| Crystal | Space group | Functional | Remark | Largest atom-resolved magnetic moment [μB] | abs(P(E_F)) [%] |
|---|---|---|---|---|---|
| monoclinic Cu5Zr3 | #4 | r²SCAN | the magnetic order is undecided | 0.11 | 1 |